Neutral Se on the S site (SeS) (next to 2 Ta and 1 W) in Ta3WS6Se2 (Imm2) (24-atom supercell, referenced to the pure elements) was studied in optPBE-vdW (remark: doubtful: it includes the strain energy of another functional's geometry), where its defect formation energy equals 0.67 eV.

Within MVS, a (0 1 0)-oriented surface of InAl2P2As (Cm) (10.0-Å-thick slab) is found to have an electron affinity of 4.36 eV.

Within PBEsol, a neutral P vacancy (VP) (site 4 of 4) in GaAl7P4As4 (P1) (32-atom supercell, referenced to the pure elements) is found to have a defect formation energy of 3.56 eV.

The (100) surface of Fe2Al (I4/mmm) (5.7 Å film) was studied in r2SCAN, where its mean distance to the nearest neighbour equals 2.431 Å, its distance between the film's outermost nuclei equals 4.409 Å and its shortest distance between two atoms equals 2.374 Å.